Relaxed structures from a DFT study of interstitial F at the coincidence interface of tetragonal MoSi2(110) with two sheets of graphene

They can include metastable forms and reference structures, such as a clean host or a free molecule. Learned potentials proposed many of the starting structures, and made any amorphous part.

A periodic cell (C52FMo24Si48), relaxed in r2SCAN+rVV10 with the first 38 atoms held:
125
Lattice="9.0194 0 0 4.4882 7.8234 0 0.1431 -0.2157 21.3268" pbc="T T T"
C 0.229 -0.022 15.705
C 7.858 0.377 15.692
C 2.656 0.578 15.69
C 1.267 0.98 15.689
C 5.082 1.182 15.696
C 3.694 1.58 15.695
C 7.508 1.781 15.691
C 6.119 2.185 15.692
C 9.935 2.381 15.688
C 8.547 2.784 15.687
C 3.344 2.985 15.715
C 10.973 3.387 15.701
C 5.771 3.59 15.687
C 4.384 3.991 15.701
C 8.198 4.189 15.678
C 6.811 4.592 15.677
C 10.623 4.79 15.678
C 9.237 5.19 15.684
C 4.03 5.392 15.701
C 11.661 5.792 15.689
C 6.461 5.994 15.694
C 5.07 6.396 15.718
C 8.884 6.595 15.711
C 7.495 6.999 15.694
C 11.312 7.197 15.695
C 9.923 7.601 15.713
Si 2.821 0.325 19.046
Si 11.767 5.507 19.044
Si 7.336 0.313 19.058
Si 5.017 1.593 19.059
Si 9.534 1.587 19.059
Mo 2.789 2.919 19.106
Mo 7.305 2.905 19.115
Si 5.071 4.234 19.056
Si 9.578 4.234 19.067
Si 7.263 5.503 19.064
Mo 5.035 6.819 19.105
Mo 9.533 6.828 19.109
Si 2.66 0.531 2.213
Si 7.169 0.529 2.21
Si 4.897 1.827 2.213
Si 9.409 1.826 2.212
Mo 2.646 3.134 2.21
Mo 7.156 3.133 2.212
Si 4.903 4.44 2.213
Si 9.414 4.441 2.214
Si 7.142 5.737 2.211
Si 11.651 5.737 2.211
Mo 4.891 7.045 2.21
Mo 9.399 7.046 2.211
Mo 3.778 1.185 4.461
Mo 8.288 1.183 4.456
Si 1.533 2.493 4.464
Si 6.037 2.487 4.465
Si 3.759 3.782 4.466
Si 8.276 3.784 4.465
Mo 6.022 5.09 4.458
Mo 10.533 5.089 4.46
Si 3.768 6.398 4.452
Si 8.282 6.401 4.462
Si 6.013 7.697 4.458
Si 10.517 7.697 4.46
Si 2.675 0.54 6.744
Si 7.175 0.54 6.724
Si 4.889 1.824 6.748
Si 9.395 1.809 6.708
Mo 2.641 3.134 6.726
Mo 7.158 3.142 6.702
Si 4.92 4.453 6.715
Si 9.419 4.458 6.743
Si 7.141 5.743 6.726
Si 11.644 5.745 6.729
Mo 4.886 7.049 6.671
Mo 9.403 7.049 6.686
Si 5.98 -0.084 8.938
Mo 3.792 1.166 8.907
Mo 8.289 1.182 8.875
Si 10.371 2.636 8.932
Si 3.8 3.894 8.905
Mo 6.019 5.108 8.872
Mo 10.539 5.141 8.891
Si 5.963 7.638 8.902
Si 6.046 2.507 8.967
Si 8.203 3.815 9.013
Si 8.298 6.427 8.957
Si 12.807 6.432 8.958
F 2.275 2.112 10.267
C 5.387 4.802 12.442
C 6.426 5.808 12.442
C 10.24 6.006 12.438
C 11.279 7.009 12.443
C 4.011 -0.011 12.489
C 2.623 0.392 12.542
C 6.439 0.589 12.45
C 5.051 0.991 12.479
C 8.869 1.192 12.485
C 7.477 1.593 12.455
C 4.699 2.396 12.504
C 7.126 2.997 12.464
C 5.739 3.398 12.465
C 9.553 3.596 12.499
C 8.165 3.999 12.464
C 2.963 4.199 12.501
C 10.593 4.6 12.469
C 3.998 5.203 12.462
C 7.815 5.404 12.451
C 8.85 6.408 12.457
C 12.668 6.607 12.45
C 6.074 7.212 12.488
C 4.687 7.61 12.478
C 2.274 1.793 12.614
C 9.905 2.195 12.558
C 3.313 2.797 12.57
Mo 3.921 0.961 21.303
Mo 8.433 0.957 21.305
Si 1.679 2.272 21.267
Si 6.189 2.271 21.269
Si 3.9 3.559 21.266
Si 8.409 3.557 21.27
Mo 6.165 4.87 21.306
Mo 10.676 4.872 21.304
Si 3.922 6.183 21.264
Si 8.431 6.185 21.269
Si 6.144 7.47 21.264
Si 10.652 7.47 21.266

A periodic cell (C52FMo24Si48), relaxed in r2SCAN+rVV10 with the first 38 atoms held:
125
Lattice="9.0194 0 0 4.4882 7.8234 0 0.1431 -0.2157 21.3268" pbc="T T T"
C 0.229 -0.022 15.705
C 7.858 0.377 15.692
C 2.656 0.578 15.69
C 1.267 0.98 15.689
C 5.082 1.182 15.696
C 3.694 1.58 15.695
C 7.508 1.781 15.691
C 6.119 2.185 15.692
C 9.935 2.381 15.688
C 8.547 2.784 15.687
C 3.344 2.985 15.715
C 10.973 3.387 15.701
C 5.771 3.59 15.687
C 4.384 3.991 15.701
C 8.198 4.189 15.678
C 6.811 4.592 15.677
C 10.623 4.79 15.678
C 9.237 5.19 15.684
C 4.03 5.392 15.701
C 11.661 5.792 15.689
C 6.461 5.994 15.694
C 5.07 6.396 15.718
C 8.884 6.595 15.711
C 7.495 6.999 15.694
C 11.312 7.197 15.695
C 9.923 7.601 15.713
Si 2.821 0.325 19.046
Si 11.767 5.507 19.044
Si 7.336 0.313 19.058
Si 5.017 1.593 19.059
Si 9.534 1.587 19.059
Mo 2.789 2.919 19.106
Mo 7.305 2.905 19.115
Si 5.071 4.234 19.056
Si 9.578 4.234 19.067
Si 7.263 5.503 19.064
Mo 5.035 6.819 19.105
Mo 9.533 6.828 19.109
Si 2.662 0.528 2.215
Si 7.173 0.526 2.212
Si 4.899 1.823 2.213
Si 9.412 1.823 2.213
Mo 2.649 3.131 2.211
Mo 7.158 3.13 2.211
Si 4.905 4.438 2.213
Si 9.418 4.439 2.213
Si 7.145 5.735 2.211
Si 11.655 5.735 2.215
Mo 4.893 7.042 2.213
Mo 9.403 7.043 2.212
Mo 3.78 1.179 4.463
Mo 8.295 1.176 4.46
Si 1.536 2.487 4.468
Si 6.039 2.48 4.46
Si 3.762 3.777 4.466
Si 8.283 3.782 4.453
Mo 6.026 5.089 4.458
Mo 10.54 5.086 4.462
Si 3.775 6.395 4.466
Si 8.286 6.399 4.462
Si 6.014 7.692 4.466
Si 10.522 7.691 4.463
Si 7.176 0.53 6.728
Si 4.892 1.817 6.746
Si 9.403 1.816 6.721
Mo 2.658 3.137 6.728
Mo 7.167 3.135 6.671
Si 4.936 4.441 6.709
Si 9.422 4.45 6.733
Si 7.142 5.736 6.724
Si 11.645 5.739 6.746
Mo 4.891 7.046 6.704
Mo 9.405 7.044 6.688
Si 2.676 0.534 6.751
Mo 3.797 1.161 8.912
Mo 8.291 1.184 8.876
Si 6.13 2.494 8.9
Si 10.455 2.509 8.92
Si 3.738 4.007 8.931
Mo 6.035 5.091 8.871
Mo 10.498 5.106 8.897
Si 8.279 6.463 8.94
Si 8.252 3.779 8.958
Si 12.81 6.47 9.012
Si 6 7.691 8.969
Si 10.498 7.692 8.962
F 3.772 2.96 10.271
C 8.763 1.214 12.436
C 7.71 5.426 12.439
C 6.321 5.827 12.435
C 10.136 6.029 12.444
C 8.747 6.43 12.448
C 5.97 7.233 12.449
C 4.583 7.632 12.447
C 3.908 0.01 12.476
C 2.519 0.413 12.479
C 6.335 0.612 12.469
C 4.947 1.015 12.511
C 7.373 1.615 12.455
C 2.17 1.819 12.524
C 9.802 2.219 12.471
C 7.021 3.018 12.477
C 5.635 3.417 12.521
C 9.448 3.62 12.461
C 8.06 4.021 12.451
C 2.857 4.221 12.539
C 10.489 4.623 12.465
C 5.282 4.821 12.473
C 3.893 5.224 12.494
C 12.563 6.629 12.457
C 11.175 7.032 12.454
C 4.597 2.415 12.585
C 3.207 2.818 12.601
Mo 3.922 0.96 21.304
Mo 8.434 0.956 21.306
Si 1.68 2.271 21.267
Si 6.19 2.269 21.268
Si 3.901 3.558 21.267
Si 8.411 3.556 21.27
Mo 6.167 4.869 21.307
Mo 10.678 4.871 21.305
Si 3.924 6.182 21.265
Si 8.433 6.184 21.269
Si 6.145 7.468 21.265
Si 10.654 7.468 21.267

A periodic cell (C52FMo24Si48), relaxed in r2SCAN+rVV10 with the first 38 atoms held:
125
Lattice="9.0194 0 0 4.4882 7.8234 0 0.1431 -0.2157 21.3268" pbc="T T T"
C 0.229 -0.022 15.705
C 7.858 0.377 15.692
C 2.656 0.578 15.69
C 1.267 0.98 15.689
C 5.082 1.182 15.696
C 3.694 1.58 15.695
C 7.508 1.781 15.691
C 6.119 2.185 15.692
C 9.935 2.381 15.688
C 8.547 2.784 15.687
C 3.344 2.985 15.715
C 10.973 3.387 15.701
C 5.771 3.59 15.687
C 4.384 3.991 15.701
C 8.198 4.189 15.678
C 6.811 4.592 15.677
C 10.623 4.79 15.678
C 9.237 5.19 15.684
C 4.03 5.392 15.701
C 11.661 5.792 15.689
C 6.461 5.994 15.694
C 5.07 6.396 15.718
C 8.884 6.595 15.711
C 7.495 6.999 15.694
C 11.312 7.197 15.695
C 9.923 7.601 15.713
Si 2.821 0.325 19.046
Si 11.767 5.507 19.044
Si 7.336 0.313 19.058
Si 5.017 1.593 19.059
Si 9.534 1.587 19.059
Mo 2.789 2.919 19.106
Mo 7.305 2.905 19.115
Si 5.071 4.234 19.056
Si 9.578 4.234 19.067
Si 7.263 5.503 19.064
Mo 5.035 6.819 19.105
Mo 9.533 6.828 19.109
Si 2.661 0.518 2.211
Si 7.17 0.516 2.211
Si 4.898 1.813 2.214
Si 9.409 1.814 2.213
Mo 2.646 3.121 2.21
Mo 7.156 3.12 2.212
Si 4.902 4.427 2.212
Si 9.415 4.428 2.215
Si 7.143 5.724 2.211
Si 11.651 5.724 2.213
Mo 4.89 7.032 2.21
Mo 9.4 7.033 2.211
Mo 3.779 1.165 4.461
Mo 8.29 1.163 4.459
Si 1.534 2.472 4.466
Si 6.037 2.469 4.465
Si 3.76 3.76 4.465
Si 8.276 3.766 4.466
Mo 6.025 5.07 4.457
Mo 10.535 5.069 4.462
Si 3.768 6.38 4.459
Si 8.284 6.38 4.46
Si 6.013 7.678 4.452
Si 10.518 7.676 4.462
Si 2.669 0.508 6.73
Si 7.171 0.51 6.726
Si 4.894 1.795 6.743
Si 9.393 1.8 6.715
Mo 2.652 3.118 6.726
Mo 7.155 3.111 6.703
Si 4.918 4.444 6.709
Si 9.423 4.429 6.749
Si 7.138 5.713 6.725
Si 11.638 5.712 6.745
Mo 4.895 7.027 6.672
Mo 9.398 7.027 6.686
Mo 3.776 1.111 8.892
Mo 8.293 1.145 8.873
Si 1.494 2.358 8.905
Si 3.943 3.617 8.931
Mo 6.025 5.073 8.876
Mo 10.522 5.085 8.908
Si 8.334 6.336 8.939
Si 3.818 6.437 8.903
Si 6.11 2.439 9.013
Si 8.267 3.745 8.97
Si 5.993 7.644 8.959
Si 10.504 7.649 8.956
F 3.024 4.132 10.269
C 4.098 0.363 12.434
C 7.912 0.561 12.438
C 6.523 0.965 12.449
C 8.951 1.567 12.441
C 6.861 4.775 12.449
C 7.899 5.78 12.444
C 7.547 7.183 12.438
C 6.159 7.585 12.448
C 5.488 -0.039 12.453
C 1.321 1.166 12.462
C 3.745 1.77 12.471
C 2.356 2.17 12.505
C 6.173 2.37 12.463
C 4.785 2.773 12.5
C 8.599 2.971 12.463
C 7.212 3.371 12.461
C 9.639 3.973 12.502
C 5.47 5.176 12.481
C 9.287 5.378 12.475
C 11.716 5.976 12.535
C 10.327 6.381 12.484
C 5.12 6.582 12.474
C 12.753 6.98 12.483
C 11.024 3.572 12.572
C 4.433 4.174 12.555
C 3.045 4.576 12.609
Mo 3.921 0.954 21.303
Mo 8.433 0.95 21.305
Si 1.679 2.266 21.267
Si 6.189 2.264 21.268
Si 3.9 3.552 21.267
Si 8.41 3.551 21.271
Mo 6.166 4.864 21.306
Mo 10.676 4.865 21.305
Si 3.922 6.176 21.264
Si 8.431 6.178 21.268
Si 6.144 7.463 21.265
Si 10.653 7.463 21.267

A periodic cell (C52FMo24Si48), relaxed in r2SCAN+rVV10 with the first 38 atoms held:
125
Lattice="9.0194 0 0 4.4882 7.8234 0 0.1431 -0.2157 21.3268" pbc="T T T"
C 0.229 -0.022 15.705
C 7.858 0.377 15.692
C 2.656 0.578 15.69
C 1.267 0.98 15.689
C 5.082 1.182 15.696
C 3.694 1.58 15.695
C 7.508 1.781 15.691
C 6.119 2.185 15.692
C 9.935 2.381 15.688
C 8.547 2.784 15.687
C 3.344 2.985 15.715
C 10.973 3.387 15.701
C 5.771 3.59 15.687
C 4.384 3.991 15.701
C 8.198 4.189 15.678
C 6.811 4.592 15.677
C 10.623 4.79 15.678
C 9.237 5.19 15.684
C 4.03 5.392 15.701
C 11.661 5.792 15.689
C 6.461 5.994 15.694
C 5.07 6.396 15.718
C 8.884 6.595 15.711
C 7.495 6.999 15.694
C 11.312 7.197 15.695
C 9.923 7.601 15.713
Si 2.821 0.325 19.046
Si 11.767 5.507 19.044
Si 7.336 0.313 19.058
Si 5.017 1.593 19.059
Si 9.534 1.587 19.059
Mo 2.789 2.919 19.106
Mo 7.305 2.905 19.115
Si 5.071 4.234 19.056
Si 9.578 4.234 19.067
Si 7.263 5.503 19.064
Mo 5.035 6.819 19.105
Mo 9.533 6.828 19.109
Si 2.663 0.516 2.209
Si 7.173 0.516 2.213
Si 4.903 1.814 2.212
Si 9.41 1.812 2.211
Mo 2.651 3.121 2.21
Mo 7.16 3.121 2.21
Si 4.909 4.429 2.214
Si 9.417 4.428 2.213
Si 7.146 5.724 2.215
Si 11.656 5.725 2.211
Mo 4.894 7.032 2.211
Mo 9.404 7.033 2.211
Mo 3.787 1.159 4.456
Mo 8.292 1.163 4.46
Si 1.53 2.467 4.452
Si 6.05 2.471 4.465
Si 3.774 3.769 4.458
Si 8.277 3.762 4.467
Mo 6.033 5.069 4.462
Mo 10.537 5.074 4.458
Si 3.779 6.381 4.462
Si 8.286 6.381 4.466
Si 6.015 7.674 4.46
Si 10.526 7.678 4.464
Si 2.674 0.511 6.723
Si 7.192 0.509 6.742
Si 4.88 1.806 6.707
Si 9.415 1.798 6.729
Mo 2.65 3.113 6.669
Mo 7.159 3.111 6.726
Si 4.924 4.431 6.744
Si 9.433 4.432 6.719
Si 7.14 5.712 6.749
Si 11.66 5.718 6.726
Mo 4.9 7.027 6.686
Mo 9.413 7.025 6.701
Mo 8.344 1.145 8.89
Mo 3.782 1.153 8.87
Si 6.083 2.239 8.926
Si 8.385 3.742 8.921
Si 3.692 3.752 8.902
Mo 6.022 5.082 8.91
Mo 10.55 5.065 8.873
Si 6.028 7.602 8.938
Si 1.567 2.472 8.951
Si 3.812 6.379 8.966
Si 8.309 6.374 8.968
Si 10.52 7.602 9.002
F 6.061 3.274 10.272
C 2.574 0.619 12.448
C 8.816 1.421 12.448
C 10.542 4.83 12.437
C 10.19 6.235 12.445
C 9.167 0.015 12.45
C 3.963 0.217 12.453
C 6.39 0.819 12.49
C 5.002 1.223 12.499
C 7.427 1.824 12.51
C 2.225 2.024 12.458
C 9.857 2.424 12.451
C 3.265 3.026 12.502
C 9.503 3.826 12.456
C 8.114 4.226 12.504
C 2.913 4.428 12.475
C 5.338 5.028 12.531
C 3.949 5.432 12.489
C 7.765 5.632 12.477
C 6.376 6.034 12.48
C 8.802 6.635 12.455
C 12.617 6.835 12.46
C 11.229 7.239 12.459
C 6.024 7.438 12.453
C 4.651 2.626 12.559
C 7.078 3.226 12.579
C 5.688 3.628 12.612
Mo 8.434 0.95 21.305
Mo 3.923 0.955 21.303
Si 1.681 2.266 21.266
Si 6.191 2.264 21.268
Si 3.902 3.553 21.266
Si 8.412 3.551 21.27
Mo 6.168 4.864 21.306
Mo 10.678 4.864 21.305
Si 3.924 6.176 21.265
Si 8.433 6.178 21.269
Si 6.146 7.462 21.265
Si 10.654 7.463 21.267

A periodic cell (C52FMo24Si48), relaxed in r2SCAN+rVV10 with the first 38 atoms held:
125
Lattice="9.0194 0 0 4.4882 7.8234 0 0.1431 -0.2157 21.3268" pbc="T T T"
C 0.229 -0.022 15.705
C 7.858 0.377 15.692
C 2.656 0.578 15.69
C 1.267 0.98 15.689
C 5.082 1.182 15.696
C 3.694 1.58 15.695
C 7.508 1.781 15.691
C 6.119 2.185 15.692
C 9.935 2.381 15.688
C 8.547 2.784 15.687
C 3.344 2.985 15.715
C 10.973 3.387 15.701
C 5.771 3.59 15.687
C 4.384 3.991 15.701
C 8.198 4.189 15.678
C 6.811 4.592 15.677
C 10.623 4.79 15.678
C 9.237 5.19 15.684
C 4.03 5.392 15.701
C 11.661 5.792 15.689
C 6.461 5.994 15.694
C 5.07 6.396 15.718
C 8.884 6.595 15.711
C 7.495 6.999 15.694
C 11.312 7.197 15.695
C 9.923 7.601 15.713
Si 2.821 0.325 19.046
Si 11.767 5.507 19.044
Si 7.336 0.313 19.058
Si 5.017 1.593 19.059
Si 9.534 1.587 19.059
Mo 2.789 2.919 19.106
Mo 7.305 2.905 19.115
Si 5.071 4.234 19.056
Si 9.578 4.234 19.067
Si 7.263 5.503 19.064
Mo 5.035 6.819 19.105
Mo 9.533 6.828 19.109
Si 2.652 0.528 2.211
Si 7.165 0.528 2.212
Si 4.892 1.825 2.209
Si 9.402 1.824 2.213
Mo 2.641 3.133 2.211
Mo 7.15 3.132 2.211
Si 4.898 4.44 2.213
Si 9.408 4.439 2.209
Si 7.135 5.735 2.211
Si 11.648 5.737 2.211
Mo 4.885 7.044 2.209
Mo 9.395 7.044 2.208
Mo 3.769 1.179 4.456
Mo 8.284 1.176 4.46
Si 1.518 2.487 4.463
Si 6.03 2.487 4.46
Si 3.757 3.783 4.463
Si 8.267 3.78 4.46
Mo 6.012 5.093 4.459
Mo 10.527 5.089 4.455
Si 3.77 6.401 4.463
Si 8.27 6.396 4.45
Si 5.996 7.691 4.465
Si 10.514 7.698 4.457
Si 2.66 0.542 6.714
Si 7.172 0.543 6.741
Si 4.887 1.829 6.722
Si 9.388 1.827 6.746
Mo 2.639 3.137 6.699
Mo 7.146 3.14 6.685
Si 4.904 4.445 6.741
Si 9.41 4.447 6.724
Si 7.128 5.732 6.728
Si 11.617 5.741 6.708
Mo 4.873 7.047 6.726
Mo 9.386 7.045 6.666
Mo 3.774 1.173 8.864
Mo 8.266 1.204 8.903
Si 8.268 3.725 8.947
Mo 6.044 5.081 8.889
Mo 10.518 5.097 8.872
Si 3.791 6.191 8.944
Si 8.299 6.402 8.947
Si 6.099 7.677 8.912
Si 10.426 7.69 8.893
Si 6.053 2.494 8.953
Si 10.551 2.496 8.969
Si 3.739 3.715 8.998
F 12.789 7.27 10.272
C 4.154 0.056 12.467
C 2.765 0.459 12.472
C 6.582 0.655 12.512
C 5.194 1.058 12.476
C 9.01 1.258 12.511
C 7.62 1.66 12.495
C 2.416 1.864 12.47
C 10.047 2.263 12.473
C 4.844 2.463 12.47
C 3.456 2.866 12.471
C 7.27 3.065 12.472
C 5.882 3.466 12.467
C 9.695 3.666 12.455
C 8.307 4.068 12.459
C 3.105 4.269 12.487
C 10.734 4.67 12.466
C 5.53 4.871 12.475
C 4.14 5.274 12.531
C 7.957 5.473 12.458
C 6.569 5.875 12.472
C 10.383 6.076 12.492
C 8.993 6.476 12.471
C 6.215 7.28 12.506
C 12.809 6.673 12.606
C 11.421 7.076 12.56
C 4.83 7.678 12.573
Mo 3.917 0.96 21.303
Mo 8.43 0.957 21.304
Si 1.676 2.272 21.266
Si 6.186 2.27 21.268
Si 3.897 3.558 21.266
Si 8.407 3.557 21.269
Mo 6.163 4.869 21.305
Mo 10.674 4.871 21.304
Si 3.92 6.182 21.264
Si 8.428 6.184 21.268
Si 6.141 7.468 21.265
Si 10.65 7.469 21.266

A periodic cell (C52FMo24Si48), relaxed in r2SCAN+rVV10 with the first 38 atoms held:
125
Lattice="9.0194 0 0 4.4882 7.8234 0 0.1431 -0.2157 21.3268" pbc="T T T"
C 0.229 -0.022 15.705
C 7.858 0.377 15.692
C 2.656 0.578 15.69
C 1.267 0.98 15.689
C 5.082 1.182 15.696
C 3.694 1.58 15.695
C 7.508 1.781 15.691
C 6.119 2.185 15.692
C 9.935 2.381 15.688
C 8.547 2.784 15.687
C 3.344 2.985 15.715
C 10.973 3.387 15.701
C 5.771 3.59 15.687
C 4.384 3.991 15.701
C 8.198 4.189 15.678
C 6.811 4.592 15.677
C 10.623 4.79 15.678
C 9.237 5.19 15.684
C 4.03 5.392 15.701
C 11.661 5.792 15.689
C 6.461 5.994 15.694
C 5.07 6.396 15.718
C 8.884 6.595 15.711
C 7.495 6.999 15.694
C 11.312 7.197 15.695
C 9.923 7.601 15.713
Si 2.821 0.325 19.046
Si 11.767 5.507 19.044
Si 7.336 0.313 19.058
Si 5.017 1.593 19.059
Si 9.534 1.587 19.059
Mo 2.789 2.919 19.106
Mo 7.305 2.905 19.115
Si 5.071 4.234 19.056
Si 9.578 4.234 19.067
Si 7.263 5.503 19.064
Mo 5.035 6.819 19.105
Mo 9.533 6.828 19.109
Si 2.659 0.529 2.212
Si 7.171 0.53 2.214
Si 4.899 1.827 2.209
Si 9.408 1.825 2.213
Mo 2.647 3.134 2.209
Mo 7.158 3.134 2.211
Si 4.906 4.443 2.212
Si 9.415 4.442 2.212
Si 7.143 5.739 2.214
Si 11.654 5.74 2.213
Mo 4.891 7.046 2.21
Mo 9.4 7.046 2.21
Mo 3.781 1.179 4.455
Mo 8.291 1.178 4.461
Si 1.524 2.489 4.457
Si 6.041 2.488 4.46
Si 3.77 3.788 4.451
Si 8.276 3.785 4.462
Mo 6.024 5.097 4.46
Mo 10.535 5.096 4.458
Si 3.778 6.404 4.468
Si 8.282 6.401 4.464
Si 6.005 7.693 4.465
Si 10.521 7.698 4.464
Si 7.181 0.543 6.749
Si 2.676 0.559 6.707
Si 4.897 1.83 6.72
Si 9.396 1.828 6.743
Mo 2.652 3.145 6.666
Mo 7.156 3.141 6.686
Si 4.915 4.448 6.729
Si 9.416 4.449 6.726
Si 7.138 5.734 6.743
Si 11.641 5.741 6.721
Mo 9.401 7.048 6.7
Mo 4.898 7.057 6.728
Mo 3.789 1.196 8.866
Mo 8.284 1.206 8.907
Si 6.095 2.457 8.937
Si 10.599 2.563 8.895
Si 3.747 3.776 8.94
Mo 6.013 5.064 8.892
Mo 10.532 5.088 8.874
Si 3.737 6.32 8.932
Si 6.185 7.572 8.937
Si 8.256 3.768 8.967
Si 8.35 6.385 9
Si 10.512 7.687 8.971
F 0.817 0.316 10.277
C 10.451 4.556 12.436
C 10.099 5.961 12.442
C 3.869 -0.059 12.476
C 2.482 0.343 12.526
C 6.297 0.543 12.471
C 4.909 0.945 12.457
C 8.723 1.145 12.539
C 7.337 1.547 12.489
C 2.132 1.748 12.503
C 9.762 2.149 12.507
C 4.559 2.349 12.455
C 3.17 2.75 12.467
C 6.986 2.951 12.472
C 5.599 3.352 12.455
C 9.411 3.551 12.461
C 8.024 3.954 12.464
C 2.821 4.155 12.451
C 5.246 4.756 12.457
C 3.858 5.158 12.469
C 7.674 5.358 12.463
C 6.285 5.763 12.482
C 8.71 6.361 12.461
C 12.527 6.562 12.502
C 11.137 6.964 12.472
C 5.933 7.162 12.557
C 4.543 7.563 12.57
Mo 3.921 0.962 21.303
Mo 8.433 0.957 21.305
Si 1.679 2.272 21.266
Si 6.19 2.271 21.268
Si 3.9 3.56 21.266
Si 8.41 3.558 21.27
Mo 6.167 4.871 21.306
Mo 10.677 4.872 21.305
Si 3.923 6.183 21.265
Si 8.432 6.185 21.269
Si 6.144 7.47 21.265
Si 10.653 7.47 21.267

A periodic cell (C52FMo24Si48), relaxed in r2SCAN+rVV10 with the first 38 atoms held:
125
Lattice="9.0194 0 0 4.4882 7.8234 0 0.1431 -0.2157 21.3268" pbc="T T T"
C 0.229 -0.022 15.705
C 7.858 0.377 15.692
C 2.656 0.578 15.69
C 1.267 0.98 15.689
C 5.082 1.182 15.696
C 3.694 1.58 15.695
C 7.508 1.781 15.691
C 6.119 2.185 15.692
C 9.935 2.381 15.688
C 8.547 2.784 15.687
C 3.344 2.985 15.715
C 10.973 3.387 15.701
C 5.771 3.59 15.687
C 4.384 3.991 15.701
C 8.198 4.189 15.678
C 6.811 4.592 15.677
C 10.623 4.79 15.678
C 9.237 5.19 15.684
C 4.03 5.392 15.701
C 11.661 5.792 15.689
C 6.461 5.994 15.694
C 5.07 6.396 15.718
C 8.884 6.595 15.711
C 7.495 6.999 15.694
C 11.312 7.197 15.695
C 9.923 7.601 15.713
Si 2.821 0.325 19.046
Si 11.767 5.507 19.044
Si 7.336 0.313 19.058
Si 5.017 1.593 19.059
Si 9.534 1.587 19.059
Mo 2.789 2.919 19.106
Mo 7.305 2.905 19.115
Si 5.071 4.234 19.056
Si 9.578 4.234 19.067
Si 7.263 5.503 19.064
Mo 5.035 6.819 19.105
Mo 9.533 6.828 19.109
Si 2.654 0.522 2.209
Si 7.166 0.523 2.213
Si 4.894 1.82 2.212
Si 9.402 1.818 2.215
Mo 2.641 3.126 2.212
Mo 7.151 3.125 2.211
Si 4.899 4.433 2.215
Si 9.408 4.433 2.214
Si 7.136 5.729 2.213
Si 11.648 5.73 2.212
Mo 4.885 7.037 2.212
Mo 9.395 7.038 2.21
Mo 3.771 1.171 4.456
Mo 8.28 1.174 4.462
Si 1.52 2.476 4.466
Si 6.036 2.482 4.466
Si 3.759 3.773 4.465
Si 8.263 3.771 4.469
Mo 6.017 5.077 4.462
Mo 10.525 5.078 4.459
Si 3.766 6.39 4.462
Si 8.271 6.386 4.453
Si 6 7.686 4.461
Si 10.516 7.685 4.459
Si 2.654 0.523 6.724
Si 7.175 0.527 6.745
Si 4.875 1.792 6.707
Mo 2.639 3.127 6.702
Mo 7.141 3.121 6.729
Si 4.9 4.444 6.745
Si 9.418 4.436 6.722
Si 7.124 5.729 6.733
Si 11.643 5.728 6.725
Mo 4.883 7.037 6.688
Mo 9.388 7.031 6.67
Si 9.389 1.812 6.75
Mo 3.765 1.152 8.87
Mo 8.283 1.158 8.91
Si 5.848 2.611 8.929
Si 8.299 3.864 8.93
Mo 6.017 5.122 8.897
Mo 10.53 5.085 8.872
Si 8.293 6.4 8.949
Si 10.465 7.615 8.898
Si 5.94 7.724 8.943
Si 10.548 2.492 8.972
Si 3.689 3.792 9.002
Si 12.796 6.414 8.964
F 6.717 2.078 10.282
C 2.861 0.555 12.447
C 3.2 4.364 12.45
C 10.829 4.766 12.435
C 5.626 4.964 12.443
C 6.664 5.971 12.435
C 6.311 7.375 12.444
C 0.435 -0.05 12.472
C 4.252 0.153 12.467
C 6.679 0.752 12.548
C 5.29 1.154 12.52
C 9.103 1.356 12.497
C 2.511 1.96 12.457
C 10.143 2.36 12.469
C 4.94 2.559 12.51
C 3.552 2.961 12.47
C 7.367 3.161 12.546
C 5.978 3.56 12.511
C 9.791 3.762 12.46
C 8.401 4.162 12.484
C 4.235 5.368 12.451
C 8.053 5.568 12.454
C 10.477 6.171 12.455
C 9.089 6.571 12.46
C 12.905 6.771 12.472
C 11.516 7.174 12.492
C 7.718 1.756 12.566
Mo 3.918 0.957 21.304
Mo 8.43 0.953 21.305
Si 1.676 2.268 21.267
Si 6.186 2.267 21.268
Si 3.897 3.555 21.267
Si 8.407 3.553 21.271
Mo 6.163 4.867 21.306
Mo 10.673 4.867 21.305
Si 3.92 6.179 21.265
Si 8.429 6.181 21.268
Si 6.141 7.465 21.265
Si 10.65 7.466 21.267
